First-principles data

* TiO₂(101) (I4₁/amd) on top of SiO₂(100) (I-42d), lattice match 2: r2SCAN+rVV10 smallest cross-interface atomic separation 1.64 Å
* cubic Ta₃Al₂C(100)/cubic In₂O₃(100) stack: r2SCAN+rVV10 with HSE06 band edges (remark: this method failed a lab check: a barrier's change between two metals on one substrate) n-SBH -0.506 eV, p-SBH 3.11 eV
* In₃Hf₄O₁₂ (R3): PBEsol shear modulus G 68 GPa, elastic modulus (E) 181 GPa
* La3Ti4O12 (Pnma): r²SCAN (remark: the magnetic order is undecided) net spin moment 0.1 Bohr magnetons per atom